the aqueous equilibrium [WO3F(OH)]²⁻ + HF ⇌ [WO2F2(OH)2]²⁻
functional: ωB97M-V/SMD//B3LYP-D4 with 12 explicit outer waters plus a DLPNO-CCSD(T) correction found without them
remark: not checked against measurements, and ωB97M-V/SMD's mean absolute error on binding constants is 1.8 log units; a structure keeps a stray imaginary mode
decimal logarithm of the equilibrium constant K at 25 °C: 5.0

the product complex of the gas-phase ligand exchange TiI4 + Al(N(CH3)2)3 → Ti(N(CH3)2)I3 + Al(N(CH3)2)2I, singlet
functional: PBE0-D3(BJ)//ωB97X-D3(BJ)
remark: not checked against measurements
H − H(separated reactants) at 298 K: -169.5 kJ/mol

Si3N4/Si(111) interface with a nearby nitrogen vacancy, 3-coordinated site (all Si) in amorphous Si3N4, 3.6 Å away from interface 2
functional: HSE06 hybrid DFT
remark: one site in one model; shallow levels aren't counted; includes a wider rearrangement of the stack; its rebonding leaves an atom further out short of a bond
stable charge state throughout the Si band gap: 1 e

silver solute at the Σ3[1-10](111) symmetrical tilt grain boundary in body-centered cubic molybdenum, 1 solute atom per 0.69 nm²
functional: RPBE
remark: only its sign in r2SCAN was checked against measurements
change in ideal work of separation per segregant atom, Rice-Wang thermodynamic model, segregant remaining at its as-fractured site (negative if embrittling): -0.97 eV

*SiH2OCH3 → *SiHOCH3 + *H on NbSi2(10-12) (Si-terminated)
functional: harmonic transition-state theory on optB88-vdW//rev-vdW-DF2
remark: the same calculation in rev-vdW-DF2 missed its lab check on barriers; the surface itself rearranges
log10 of the rate constant of the forward reaction in s⁻¹ at 200 °C: 10.0
log10 of the rate constant of the forward reaction in s⁻¹ at 300 °C: 10.6
log10 of the rate constant of the forward reaction in s⁻¹ at 400 °C: 11.0
log10 of the site-normalized backward rate constant in s⁻¹ at unit coverages, 300 °C: 7.9

antipolar orthorhombic (Pbca) HfO2 with Mg on 3.12% of the cation sites and compensating vacancies on 1.56% of the O sites, clamped to the polar phase's (001) plane at +3% biaxial strain, in its own lowest orientation, one quasi-random Hf31MgO63 cell
functional: HSE06 on r²SCAN+rVV10 geometries
remark: not checked against measurements
highest occupied electronic level measured from that of the polar Pca2_1 film, with energies lined up at the anions: -0.01 eV
ΔE_C relative to the polar Pca21 film (aligned at the anions): 0.23 eV

(101) surface of α-cristobalite SiO2 with 4.9 Q³ silanols/nm², band of the O-H stretch of OH bonded to Mo (one mode per cell) at the reacting site after the step O-MoCl4* + H2O + H2O → O-MoCl3(OH)* + HCl + H2O (earlier: MoCl5 binds at O-H and loses Cl as HCl), in-plane cell area of 1.6 nm²
functional: r²SCAN+rVV10
remark: the product may have lower forms
average interatomic distance in the bonds that stretch: 0.970 Å
longitudinal Cartesian force constant between the bonded atoms: 46.1 eV/Å²

indium gallium zinc oxide (InGaZnO4) (P2/m), rhodium at the gallium position, Ga and Zn ordered in rows, charge +1, spin 1/2, about Cs symmetry, nucleus: In with 6 O at 2.16 to 2.23 Å, 4.98 Å from the atom with the most spin, mean of 2 alike
functional: PBEsol on HSE06 geometries
indium-115 quadrupole coupling constant eQV_zz/h: 183 MHz
spin density integrated over the atom's Voronoi cell: 0.000 electrons